Simulation summary

We ran DFT (r2SCAN) on Nb6FeBi2 (P-62m) and found that its formation energy from the elements is 0.14 eV atom⁻¹.
When MgTiZn (P4/nmm, #129) is calculated with DFT (LDA) (remark: doubtful: it includes the strain energy of another functional's geometry), the formation energy from the elements is -0.09 eV atom⁻¹.
When Ag3Sb2 (Ibam, #72) is calculated with DFT (PBEsol), the formation energy from the elements is 0.09 eV atom⁻¹.
We ran MACE-MPA-0 (machine-learned potential) on WRu3FeSi5 (P4mm) and found that its formation energy from the elements is -0.43 eV atom⁻¹.
When Cs4Na2SbP (P-6m2) is calculated with PBEsol+D3(BJ), the formation energy from the elements is -0.39 eV atom⁻¹.
We ran vdW-DF-cx on MgGeSe2 (P4/mmm, #123) and found that its formation energy from the elements is -0.83 eV atom⁻¹.
We ran PET-OMAD-S (machine-learned potential) on NaCuSe (P63/mmc, #194) and found that its formation energy from the elements is -0.59 eV atom⁻¹.
When PbFBr (Cmcm) (started as Cmcm) is calculated with SOGGA11 (remark: doubtful: it includes the strain energy of another functional's geometry), the formation energy from the elements is -1.39 eV atom⁻¹.